{"formula": "TaLaN₃", "sg": "P2₁/c, no. 14", "xc": "DD-r2SCANH with spin-orbit coupling", "DD-r²SCANH E_g(min. direct) − E_g(fundamental) [eV]": 0.11}
{"formula": "Zn₂SrAs₂", "sg": "P3̄m1, no. 164", "xc": "DD-r2SCANH with spin-orbit coupling", "DD-r²SCANH E_g(min. direct) − E_g(fundamental) [eV]": 0.00}